Computed values

Within Boltzmann equation in PET-MAD, on a structure that the potential relaxed and DFT didn't, AlRhO3 in R-3 (temperature: 300, grain: 20) is found to have an average κ_L at 300 K (MLIP, BTE) of 27.05 W/(m K), a largest principal value of the lattice thermal conductivity tensor at 300 K (machine learning interatomic potential, phonon BTE) of 27.52 W/(m K), a smallest eigenvalue of κ_lat (ML potential, phonon BTE, T = 300 K) of 26.11 W/(m K), a lattice thermal conductivity anisotropy ratio κ_max/κ_min at 300 K (BTE, machine-learned potential) of 1.05, a directionally averaged lattice thermal conductivity κ_L of the isotopically pure crystal at 300 K from the phonon BTE with an ML potential of 27.06 W/(m K) and an average fractional linewidth Γ/ω at T = 300 K from the phonon BTE with an ML potential of 0.8 %. PbCl2-type BaBrCl (temperature: 300) was studied in Boltzmann equation in PET-MAD, on a structure that the potential relaxed and DFT didn't, where its average κ_L at 300 K (MLIP, BTE) equals 1.10 W/(m K), its largest principal value of the lattice thermal conductivity tensor at 300 K (machine learning interatomic potential, phonon BTE) equals 1.17 W/(m K), its smallest eigenvalue of κ_lat (ML potential, phonon BTE, T = 300 K) equals 1.00 W/(m K), its lattice thermal conductivity anisotropy ratio κ_max/κ_min at 300 K (BTE, machine-learned potential) equals 1.16, its directionally averaged lattice thermal conductivity κ_L of the isotopically pure crystal at 300 K from the phonon BTE with an ML potential equals 1.11 W/(m K) and its average fractional linewidth Γ/ω at T = 300 K from the phonon BTE with an ML potential equals 3.2 %. Na2Pd2O3 in Imm2 (temperature: 300) was studied in Boltzmann equation in PET-MAD, on a structure that the potential relaxed and DFT didn't, where its average κ_L at 300 K (MLIP, BTE) equals 8.60 W/(m K), its largest principal value of the lattice thermal conductivity tensor at 300 K (machine learning interatomic potential, phonon BTE) equals 20.81 W/(m K), its smallest eigenvalue of κ_lat (ML potential, phonon BTE, T = 300 K) equals 2.44 W/(m K), its lattice thermal conductivity anisotropy ratio κ_max/κ_min at 300 K (BTE, machine-learned potential) equals 8.52, its directionally averaged lattice thermal conductivity κ_L of the isotopically pure crystal at 300 K from the phonon BTE with an ML potential equals 8.73 W/(m K) and its average fractional linewidth Γ/ω at T = 300 K from the phonon BTE with an ML potential equals 2.1 %. SmThN2Br in P3m1 (temperature: 300) was studied in Boltzmann equation in PET-OMat, on a structure that the potential relaxed and DFT didn't, where its average κ_L at 300 K (MLIP, BTE) equals 7.00 W/(m K), its largest principal value of the lattice thermal conductivity tensor at 300 K (machine learning interatomic potential, phonon BTE) equals 9.66 W/(m K), its smallest eigenvalue of κ_lat (ML potential, phonon BTE, T = 300 K) equals 1.66 W/(m K), its lattice thermal conductivity anisotropy ratio κ_max/κ_min at 300 K (BTE, machine-learned potential) equals 5.80, its directionally averaged lattice thermal conductivity κ_L of the isotopically pure crystal at 300 K from the phonon BTE with an ML potential equals 7.16 W/(m K) and its average fractional linewidth Γ/ω at T = 300 K from the phonon BTE with an ML potential equals 1.5 %. Within Boltzmann equation in PET-MAD, on a structure that the potential relaxed and DFT didn't, cristobalite-type PON in I212121 (temperature: 300) is found to have an average κ_L at 300 K (MLIP, BTE) of 50.35 W/(m K), a largest principal value of the lattice thermal conductivity tensor at 300 K (machine learning interatomic potential, phonon BTE) of 55.84 W/(m K), a smallest eigenvalue of κ_lat (ML potential, phonon BTE, T = 300 K) of 45.47 W/(m K), a lattice thermal conductivity anisotropy ratio κ_max/κ_min at 300 K (BTE, machine-learned potential) of 1.23, a directionally averaged lattice thermal conductivity κ_L of the isotopically pure crystal at 300 K from the phonon BTE with an ML potential of 50.41 W/(m K) and an average fractional linewidth Γ/ω at T = 300 K from the phonon BTE with an ML potential of 0.7 %. Within Boltzmann equation in PET-MAD (on a structure that the potential relaxed and DFT didn't), Na2PtO3 in C2/m (temperature: 300) is found to have an average κ_L at 300 K (MLIP, BTE) of 10.70 W/(m K), a largest principal value of the lattice thermal conductivity tensor at 300 K (machine learning interatomic potential, phonon BTE) of 15.10 W/(m K), a smallest eigenvalue of κ_lat (ML potential, phonon BTE, T = 300 K) of 5.30 W/(m K), a lattice thermal conductivity anisotropy ratio κ_max/κ_min at 300 K (BTE, machine-learned potential) of 2.85, a directionally averaged lattice thermal conductivity κ_L of the isotopically pure crystal at 300 K from the phonon BTE with an ML potential of 10.80 W/(m K) and an average fractional linewidth Γ/ω at T = 300 K from the phonon BTE with an ML potential of 1.1 %. RbCaAs in P4/nmm (temperature: 300) was studied in Boltzmann equation in PET-MAD (on a structure that the potential relaxed and DFT didn't), where its average κ_L at 300 K (MLIP, BTE) equals 1.50 W/(m K), its largest principal value of the lattice thermal conductivity tensor at 300 K (machine learning interatomic potential, phonon BTE) equals 1.90 W/(m K), its smallest eigenvalue of κ_lat (ML potential, phonon BTE, T = 300 K) equals 0.80 W/(m K), its lattice thermal conductivity anisotropy ratio κ_max/κ_min at 300 K (BTE, machine-learned potential) equals 2.34, its directionally averaged lattice thermal conductivity κ_L of the isotopically pure crystal at 300 K from the phonon BTE with an ML potential equals 1.50 W/(m K) and its average fractional linewidth Γ/ω at T = 300 K from the phonon BTE with an ML potential equals 3.5 %. Within Boltzmann equation in PET-MAD, on a structure that the potential relaxed and DFT didn't, Li3AlP2 in Ibam (temperature: 300) is found to have an average κ_L at 300 K (MLIP, BTE) of 8.11 W/(m K), a largest principal value of the lattice thermal conductivity tensor at 300 K (machine learning interatomic potential, phonon BTE) of 11.28 W/(m K), a smallest eigenvalue of κ_lat (ML potential, phonon BTE, T = 300 K) of 6.19 W/(m K), a lattice thermal conductivity anisotropy ratio κ_max/κ_min at 300 K (BTE, machine-learned potential) of 1.82, a directionally averaged lattice thermal conductivity κ_L of the isotopically pure crystal at 300 K from the phonon BTE with an ML potential of 8.36 W/(m K) and an average fractional linewidth Γ/ω at T = 300 K from the phonon BTE with an ML potential of 1.1 %. AgIn2Se3I in R-3m (temperature: 300) was studied in Boltzmann equation in PET-MAD, on a structure that the potential relaxed and DFT didn't, where its average κ_L at 300 K (MLIP, BTE) equals 1.00 W/(m K), its largest principal value of the lattice thermal conductivity tensor at 300 K (machine learning interatomic potential, phonon BTE) equals 1.02 W/(m K), its smallest eigenvalue of κ_lat (ML potential, phonon BTE, T = 300 K) equals 0.99 W/(m K), its lattice thermal conductivity anisotropy ratio κ_max/κ_min at 300 K (BTE, machine-learned potential) equals 1.03, its directionally averaged lattice thermal conductivity κ_L of the isotopically pure crystal at 300 K from the phonon BTE with an ML potential equals 1.00 W/(m K) and its average fractional linewidth Γ/ω at T = 300 K from the phonon BTE with an ML potential equals 5.3 %. Rb2SnSb2 in Ibam (temperature: 300) was studied in Boltzmann equation in PET-MAD, on a structure that the potential relaxed and DFT didn't, where its average κ_L at 300 K (MLIP, BTE) equals 0.72 W/(m K), its largest principal value of the lattice thermal conductivity tensor at 300 K (machine learning interatomic potential, phonon BTE) equals 1.04 W/(m K), its smallest eigenvalue of κ_lat (ML potential, phonon BTE, T = 300 K) equals 0.55 W/(m K), its lattice thermal conductivity anisotropy ratio κ_max/κ_min at 300 K (BTE, machine-learned potential) equals 1.90, its directionally averaged lattice thermal conductivity κ_L of the isotopically pure crystal at 300 K from the phonon BTE with an ML potential equals 0.74 W/(m K) and its average fractional linewidth Γ/ω at T = 300 K from the phonon BTE with an ML potential equals 2.7 %. BaI2 in Fm-3m (temperature: 300) was studied in Boltzmann equation in PET-MAD, on a structure that the potential relaxed and DFT didn't, where its average κ_L at 300 K (MLIP, BTE) equals 0.86 W/(m K), its largest principal value of the lattice thermal conductivity tensor at 300 K (machine learning interatomic potential, phonon BTE) equals 0.86 W/(m K), its smallest eigenvalue of κ_lat (ML potential, phonon BTE, T = 300 K) equals 0.86 W/(m K), its lattice thermal conductivity anisotropy ratio κ_max/κ_min at 300 K (BTE, machine-learned potential) equals 1.00, its directionally averaged lattice thermal conductivity κ_L of the isotopically pure crystal at 300 K from the phonon BTE with an ML potential equals 0.86 W/(m K) and its average fractional linewidth Γ/ω at T = 300 K from the phonon BTE with an ML potential equals 7.7 %. Within Boltzmann equation in PET-OMAD, on a structure that the potential relaxed and DFT didn't, ScTaO4 in C2/m (temperature: 300) is found to have an average κ_L at 300 K (MLIP, BTE) of 9.05 W/(m K), a largest principal value of the lattice thermal conductivity tensor at 300 K (machine learning interatomic potential, phonon BTE) of 13.96 W/(m K), a smallest eigenvalue of κ_lat (ML potential, phonon BTE, T = 300 K) of 5.90 W/(m K), a lattice thermal conductivity anisotropy ratio κ_max/κ_min at 300 K (BTE, machine-learned potential) of 2.37, a directionally averaged lattice thermal conductivity κ_L of the isotopically pure crystal at 300 K from the phonon BTE with an ML potential of 9.06 W/(m K) and an average fractional linewidth Γ/ω at T = 300 K from the phonon BTE with an ML potential of 2.0 %.